crystal, space group, system, functional, remark, result
ion-pair production in the gas phase (e + ScHCl2 → ScCl2⁺ + H⁻ + e), -, -, CCSD(T)//ωB97X-D3(BJ), not checked against measurements, thermochemical threshold energy at 0 K 9.46 eV
Cl at the coincidence interface of Mo(110) with Ru(0001), -, "substituting on the most open Mo site, one solute atom per 1.05 nm², matched at 15:16 surface cells, rotated by 24.7°, Ru strained by 3% and 0.9%", r2SCAN meta-GGA, "not checked against measurements; an idealized interface, with no sites tried inside the Ru", segregation energy from a substitutional site in bulk Mo (negative if bound) -1.21 eV
gas-phase reaction MoOCl4 + Si(OH)(OSiH3)3 → Mo(OSi(OSiH3)3)(OH)Cl4, -, second reactant: a molecular model of a lone silanol; surface modeled: silica, transition-state theory with Eckart tunneling on ωB97M-V//ωB97X-D3(BJ) (ωB97X-V for some structures), not checked against measurements, "log10 of the rate constant in cm³ molecule⁻¹ s⁻¹ (100 °C, high-pressure limit) -30.1; log10 of the rate constant in cm³ molecule⁻¹ s⁻¹ (200 °C, high-pressure limit) -27.4; log10 of the rate constant in cm³ molecule⁻¹ s⁻¹ (300 °C, high-pressure limit) -25.5; log10 of the rate constant in cm³ molecule⁻¹ s⁻¹ (400 °C, high-pressure limit) -24.2"
tetragonal Ru2Al3, I4/mmm, N_i defect, RPBE + defect scattering theory, not checked against measurements, residual resistivity in the dilute limit (averaged over directions) 40.4 μΩ cm per at.%
"In-Ga-Zn oxide (amorphous, 1:1:2 metal atomic ratio)", -, "Zn atom (bonded to 4 O; 3.08 Å from the defect) at an O vacancy (charge +2; the missing O was bonded to 2 Ga and 1 Zn; nearest metals Ga at 2.1 Å, Zn at 2.4 Å, Zn at 3.1 Å, Ga at 3.2 Å and Zn at 3.5 Å)", HSE06 on r²SCAN geometries, such values missed their lab check; a learned potential made the glass, quadrupole coupling C_Q of ⁶⁷Zn -18.0 MHz
"scandium-doped Hf0.5Zr0.5O2, monoclinic P21/c polymorph, 6.25% cation-site substitution, 1.56% of O sites vacant as compensation", -, "Hf15Zr15Sc2O63 SQS supercell, one configuration, matched to the polar phase's (111) plane at +2% biaxial strain, own lowest-energy orientation", r2SCAN meta-GGA, not checked against measurements, energy relative to the polar Pca21 film -12.6 meV per formula unit
"Si(OEt)4 adsorbed on dried amorphous SiO2, with strained, exposed Si and 1.4 free OH per nm²", -, "coverage 0.69 per nm², intact", r²SCAN+rVV10, "one small patch, and a learned potential made the glass; the surface is metastable, as it has a lower form; at best metastable, as a reacted form is lower in r2SCAN+rVV10", net Bader charge on the adsorbate 0.05 e; vacuum level shift on adsorption -1.12 eV
amorphous In-Ga-Zn oxide (In:Ga:Zn = 1:1:4), -, "Ga atom (bonded to 4 O; 3.69 Å from the defect) at an O vacancy holding one H (charge -1; as H on metal; the missing O was bonded to 1 In, 1 Ga and 1 Zn; nearest metals Ga at 2.0 Å, In at 2.1 Å, Zn at 2.4 Å, In at 3.2 Å and Zn at 3.5 Å)", HSE06 on r²SCAN geometries, "such values missed their lab check; a learned potential made the glass; it may ionize in a larger cell; metals trap two of the electrons, and in HSE06 such forms are almost never as stable as charge +1", quadrupole coupling C_Q of ⁷¹Ga 11.5 MHz
"amorphous WO3 surface bearing 4.1 OH groups per square nanometer, a model of the native oxide on W metal", -, "reaction H2 → H* + H*, 1.46 nm² surface unit cell, gas-phase pressure of 10 Pa", transition-state theory on rev-vdW-DF2//r²SCAN+rVV10, "r2SCAN+rVV10 missed its lab check on barriers; one patch of a glass that a learned potential made; the product can fall back, so it assumes a further step that takes 1 s; with estimated vibrations", "log10 of the net rate per site in s⁻¹, ignoring competing reactions (150 °C) -22.8; log10 of the net rate per site in s⁻¹, ignoring competing reactions (250 °C) -20.4; log10 of the net rate per site in s⁻¹, ignoring competing reactions (350 °C) -18.8; log10 of the net rate per site in s⁻¹, ignoring competing reactions (450 °C) -17.6"
InGaZnO4 with an amorphous structure, -, "O atom (bonded to 2 In and 1 Ga; 3.89 Å from the defect) at interstitial H (charge -1; as a hydroxyl; nearest metals Ga at 2.4 Å, Zn at 2.6 Å, In at 2.8 Å, Ga at 3.1 Å and Zn at 3.3 Å)", r2SCAN meta-GGA, "such values missed their lab check; a learned potential made the glass; metals trap two of the electrons, and in HSE06 such forms are almost never as stable as charge +1; includes a lasting rearrangement of the glass; the sign means little, as η is near 1", quadrupole coupling C_Q of ¹⁷O 4.02 MHz; field-gradient asymmetry η 0.94
isolated Sr⁰–Sb⁰ atom pair, -, "ΔE = E_pair − ΣE_atom, lowest electronic state identified", scalar-relativistic LDA, not checked against measurements, interaction energy (0.7 Å apart) 972.6 eV; interaction energy (0.8 Å apart) 586.5 eV; interaction energy (0.9 Å apart) 365.4 eV; interaction energy (1 Å apart) 237.5 eV; interaction energy (1.1 Å apart) 159.5 eV; interaction energy (1.2 Å apart) 109.1 eV
tantalum cluster (n = 4) on a bare TaC(100) substrate, -, "minimum-energy configuration found, non-reacted with the surface", RPBE, the same calculation in r2SCAN+rVV10 missed its lab check, binding energy per atom against isolated adatoms (positive if bound) 1.71 eV; energy per atom relative to the bulk metal 1.28 eV; binding energy per atom against free atoms (positive if bound) 6.20 eV; energy to split into adsorbed clusters of 2 and 2 atoms 2.96 eV
isolated Rb⁰–In⁰ atom pair, -, "b = 0 trajectory on the lowest electronic state found, as a function of relative translational energy", scalar-relativistic PBE0, not checked against measurements, distance of closest approach (at 1 eV) 2.494 Å; distance of closest approach (at 3 eV) 2.209 Å; distance of closest approach (at 10 eV) 1.849 Å; distance of closest approach (at 30 eV) 1.523 Å; distance of closest approach (at 100 eV) 1.191 Å; distance of closest approach (at 300 eV) 0.929 Å
"In-Ga-Zn oxide (amorphous, 1:3:2 metal atomic ratio)", -, "O atom (bonded to 1 In, 2 Ga and 1 Zn; 3.59 Å from the defect) at an O vacancy (charge 0; the missing O was bonded to 1 In, 1 Ga and 1 Zn; nearest metals Zn at 1.7 Å, In at 2.0 Å, Ga at 2.6 Å, Zn at 3.2 Å and Ga at 3.6 Å)", r2SCAN meta-GGA, not checked against measurements; a learned potential made the glass; with the core hole its sign may differ, initial-state O 1s binding-energy shift (relative to its element's mean in the defect-free film) 0.15 eV; initial-state O 1s binding-energy shift (relative to the same atom without the defect) 0.10 eV
clean (100) face of TiN versus amorphous Si3N4 carrying 4.3 NH2 and 4.3 NH groups per square nanometer, -, "initial uptake of tricarbonyl(trimethylenemethane)ruthenium after the inhibitor butylamine (100 Pa; a full layer wherever it stays), gas-phase precursor at a pressure of 10 Pa", transition-state theory on rev-vdW-DF2//r²SCAN+rVV10 (no better than guessing on published processes), "this method missed its lab check on sticking probabilities; first steps on ideal surfaces, not a film's selectivity; one patch of a glass that a learned potential made; the limits are for a further step that takes 1 s or no time; the slab has a lower form; this approach missed its lab check on selectivity; uptake on Si3N4 is rough; uptake on TiN(100) may be too low", lower limit of log10 of the uptake rate on TiN(100) over that on Si3N4 (150 °C) -41.9; lower limit of log10 of the uptake rate on TiN(100) over that on Si3N4 (250 °C) -34.3; lower limit of log10 of the uptake rate on TiN(100) over that on Si3N4 (350 °C) -29.1; upper limit of log10 of the uptake rate on TiN(100) over that on Si3N4 (150 °C) -36.8; upper limit of log10 of the uptake rate on TiN(100) over that on Si3N4 (250 °C) -28.8; upper limit of log10 of the uptake rate on TiN(100) over that on Si3N4 (350 °C) -24.5
Mo(110) with 0.9 F per nm² on its terrace, -, "etch step *MoOF + *F → MoOF2(g) (the Mo is an adatom, and takes F from the terrace), 1.12 nm² cell", RPBE//r²SCAN+rVV10, not checked against measurements; the open-shell product is less sure, "overall barrier (largest rise from any state to a later one, desorption included) 3.40 eV"
a-Al2O3 with OH coverage of 7.2 nm⁻², -, "Cl atom (bonded to Si; Cl-Si 2.21 Å; one of 2 alike) of intact adsorbed Si2Cl6, θ = 0.90 nm⁻²", PBEsol ΔSCF on r²SCAN+rVV10 geometries, "not checked against measurements; one small patch, and a learned potential made the glass; the surface is metastable, as it has a lower form; a bond of the surface opens", core-level Cl 2p3/2 binding-energy shift (relative to Cl bonded to Si in gaseous Si2Cl6) -2.61 eV
Al3Ti(110)-Al surface carrying an atomic Br adlayer, -, surface cell area 1.4 nm², rev-vdW-DF2, "not checked against measurements; the surface itself rearranges; may be far too high, as forms that rebuild the surface were set aside", "mean formation energy per adsorbate (8.6 per nm², against Br2(g)) -1.79 eV; mean formation energy per adsorbate (10.0 per nm², against Br2(g)) -1.64 eV"
amorphous Si3N4 with 4.3 NH2 and 4.3 NH per nm², -, "surface N atom (bonded to 3 Si, and to Hf of the adsorbate; 1.4 Å below the adsorbate-free surface's top heavy atom) beside reacted HfI4 (split into HfI3 (on N) and I (on Si)), coverage 0.86 per nm²", HSE06 ΔSCF on r²SCAN+rVV10 geometries, "its lab check passed, but had no case like this; one small patch, and a learned potential made the glass; the surface is metastable, as it has a lower form; other products may be lower", "core-level N 1s binding energy (from the vacuum level of the adsorbate-free surface, calibrated to one measured line) 402.03 eV; core-level N 1s binding-energy shift (relative to the substrate's own line) 0.96 eV"
the gas-phase dissociation HfClBr → HfCl + Br, -, -, PBE0-D3(BJ)//ωB97X-D3(BJ), not checked against measurements, bond dissociation energy at 0 K 4.59 eV
the gas-phase reaction ZrF4(thf) → ZrF4 + THF, -, thf: tetrahydrofuran, a collision-limit estimate on r²SCAN-D4//PBE0-D3(BJ), not checked against measurements, log10 of an upper bound on the high-pressure rate constant in s⁻¹ (200 °C) 7.3; log10 of an upper bound on the high-pressure rate constant in s⁻¹ (300 °C) 9.1; log10 of an upper bound on the high-pressure rate constant in s⁻¹ (400 °C) 10.3
gaseous Al(N(CH3)2)Br2, -, -, PBE0-D3(BJ), -, Al-Br distance (centre to ligand) 2.24 Å; Al-N distance (centre to ligand) 1.754 Å; intrinsic atomic orbital charge on the central Al 0.94 e; Bader charge on the central Al 2.35 e
O atom elimination from SO3 upon gas-phase electron capture to leave the SO2⁻ anion, -, -, B2GP-PLYP-D3(BJ)//ωB97X-D3(BJ), not checked against measurements, thermochemical threshold energy at 0 K 2.21 eV
isolated Be⁰–Os⁰ atom pair, -, "ΔE = E_pair − ΣE_atom, lowest electronic state identified", scalar-relativistic r²SCAN, not checked against measurements, interaction energy (0.45 Å apart) 661.3 eV; interaction energy (0.5 Å apart) 481.7 eV; interaction energy (0.6 Å apart) 269.9 eV
dissociative ionization of gaseous ZnO by electron impact to give Zn + O⁺ + 2 e⁻, -, -, PBE0-D3(BJ)//ωB97X-D3(BJ), not checked against measurements; the neutral has a lower form, thermochemical threshold energy at 0 K 15.03 eV
the gas-phase dissociative ionization e⁻ + SeI2 → SeI + I⁺ + 2 e⁻, -, -, PBE0-D3(BJ)//ωB97X-D3(BJ), not checked against measurements, thermochemical threshold energy at 0 K 11.93 eV
monoclinic hafnia, P21/c, "baddeleyite structure, a < b < c, β = 100°, (011)[100] shear, all other stress components relaxed", HSE06 on r²SCAN geometries, the same calculation in r2SCAN missed its lab check; the functionals may not fail in the same way, ideal shear strength (estimated at r2SCAN's peak strain) 9.85 GPa
one Mo atom on a free-standing pristine SnS2 monolayer with the octahedral 1T structure, -, -, HSE06+rVV10 on r²SCAN+rVV10 geometries, the same calculation in r2SCAN+rVV10 missed its lab check; may not be converged, "binding energy (at its deepest site, against the free atom, positive if bound) 5.90 eV; energy relative to the free atom (at the transition state for passing through) -2.28 eV"
β-Ga2O3(-201) capped with amorphous Al2O3, -, Ga atom (bonded to 5 O at 1.88 to 2.08 Å; 0.4 Å into the β-Ga2O3 from the interface) in a stack, r²SCAN ΔSCF on HSE06 geometries, atoms' shifts narrowly missed their lab check; one small model of the interface; the glass has partly ordered, core-level Ga 2p binding-energy shift (relative to the mean line inside the β-Ga2O3) -0.02 eV
an isolated pair of neutral Li and Sb atoms, -, "lowest electronic state found, classical scattering by the repulsive part of the potential, Li striking Sb at rest, by laboratory energy", scalar-relativistic r²SCAN, not checked against measurements, nuclear stopping cross section (at 106 eV) 24.0 eV Å²; nuclear stopping cross section (at 317 eV) 38.2 eV Å²; nuclear stopping cross section (at 1057 eV) 52.9 eV Å²; nuclear stopping cross section (at 3171 eV) 63.5 eV Å²
gallium arsenide, F-43m, "ordered alloy with C on 1 of 8 Ga sites, Ga7CAs8 (F-43m), uncharged cell, pure shear stress on (111) along [11-2], other stresses zero", r2SCAN meta-GGA, -, strain energy (at 21% shear strain) 83.5 meV/atom; strain energy (at 24.5% shear strain) 108.0 meV/atom; strain energy (at 28% shear strain) 133.7 meV/atom; strain energy (at 31.5% shear strain) 159.6 meV/atom; strain energy (at 35% shear strain) 185.1 meV/atom
aqueous cleavage of the Si-O bond of Si(OSiH3)2(CH3)-OSiH3 (a cluster model of a low-k organosilicate) by NH2OH (by its O), -, "extra explicit waters: 3, etchant: 1 M, mechanism: associative", PBE0-D3(BJ)/SMD//B3LYP-D4, this method missed its lab check, "Gibbs energy barrier at 25 °C (largest rise from the reactants or any minimum reached first) 94.0 kJ/mol; log10 of the Eyring rate per bond in s⁻¹ (25 °C, 1 mol/L of etchant) -3.7"